First-principles data

Ba2PdO4 [I4/mmm, tetragonal], no spin; r²SCAN; volume per atom 15.6 Å^3/atom
Ti(CO3)2 [P21/c, monoclinic]; r2SCAN+rVV10; shear modulus G 31 GPa; Young's modulus 75 GPa
TaNb2W2 [Cmcm]; PBEsol; bulk elastic modulus 237 GPa
Nb3Mo13 [Pm-3m, cubic]; r²SCAN; bulk elastic modulus 256 GPa